First-principles data

When trigonal Cu3Lu3SeS5 in P31m (shear strain of +3% between the [1-100] and [11-20] directions) is calculated with hybrid DFT (HSE06) (remark: doubtful: the k-points may have missed a band edge, or a crossing of bands), the electron effective mass m* is 0.72 m_0.
When cubic Hg3CdS4 in P-43m is calculated with TASK, the electron effective mass m* is 0.10 m_0.